Formula	Case	Functional	Remark	Result
free-standing (110) slab of tetragonal (P42/nmc) Hf0.5Zr0.5O2 with 5 cation layers	indices in the a, b, c = 3.6, 3.6, 5.2 Å setting, Hf/Zr alternating plane by plane, adsorbate-free	PBEsol on r2SCAN+rVV10 geometries	not checked against measurements; the film left that phase as it relaxed, and what it became depends on the search	surface excess energy per unit area relative to the parent crystal, averaged over both sides 1.278 J m⁻²; E − E(bulk monoclinic P21/c) 525.1 meV per cation; unsigned vacuum potential jump ΔV_vac between opposite faces 0.08 eV
a free-standing (011) film of 8 cation layers cut from polar orthorhombic (Pca21) HfO2	polar axis c, with 3 H2O taken up on each face per 37 Å² cell	one-shot HSE06 on r2SCAN+rVV10 orbitals and geometries	not checked against measurements; includes the effect of the field from its faces' net charge	slab energy in excess of the bulk crystal and free H2O at 0 K, divided by the total area of both surfaces 0.089 J m⁻²; energy above the monoclinic bulk (space group P21/c), with H2O referenced to the free molecule at 0 K 97.6 meV per cation
polar o-phase (Pca21) ZrO2 (111) film with 5 layers of metal ions and vacuum on both sides	polar c axis, bare surfaces	r2SCAN on r2SCAN+rVV10 geometries	not checked against measurements; includes the effect of the field from its faces' net charge	surface excess energy per unit area relative to the parent crystal, averaged over both sides 1.349 J m⁻²; E − E(bulk monoclinic P21/c) 435.1 meV per cation